According to DFT-r2SCAN, NaPb2NpO6 (space group P21/c, No. 14) has a volume of 16 Å³ per atom.

According to DFT-r2SCAN, YTi2Pd8 (space group C2/m, No. 12) has a volume of 16 Å³ per atom.

According to DFT-r2SCAN, Al2Hf5N3 (space group R-3m) has a volume of 15 Å³ per atom.

At the r2SCAN+U+rVV10 level, NaBaMnCl6 (space group C2, No. 5) shows a volume of 28 Å³ per atom.

At the DFT-r2SCAN level, FeRh3Pt2 (space group P4/mmm) shows a volume of 14 Å³ per atom.

According to r2SCAN+rVV10, BaInBi2 (space group P4/nmm, No. 129) has a volume of 35 Å³ per atom.

At the DFT-r2SCAN level, BaAgAuSn2 (space group I-4m2, No. 119) shows a volume of 27 Å³ per atom.

At the r2SCAN+rVV10 level, C12H9O3PSe (space group R3c, No. 161) shows a volume of 11 Å³ per atom.

At the DFT-r2SCAN level, Pd5Au4 (space group C2/m) shows a volume of 16 Å³ per atom.

At the DFT-r2SCAN level, ZrAsP (space group Pnma, No. 62) shows a volume of 18 Å³ per atom.

At the DFT-r2SCAN level, Ca2MgAu4Si3 (space group P-4m2, No. 115) shows a volume of 20 Å³ per atom.

At the DFT-r2SCAN level, CrPd12Cu3 (space group P4/mmm, No. 123) shows a volume of 14 Å³ per atom.